Q: What does DFT-HSE06 give for MnCo2Ga3 in P4/mmm (remark: doubtful)?
A: The mean atomic volume is 13.3 A^3/atom.

Q: What does DFT-r2SCAN give for VSn in P6/mmm, hexagonal?
A: The mean atomic volume is 19.7 A^3/atom.

Q: What does PET-MAD-S 1.6 (machine-learned potential) give for Mg2NiN2 in C2/m, monoclinic (+3% biaxial strain in the (001) plane)?
A: The mean atomic volume is 12.3 A^3/atom.

Task: estimate the optB86b-vdW result for ZrNbAl4 in F-43m (+0.5% biaxial strain in the (001) plane).
Answer: mean atomic volume 16.8 A^3/atom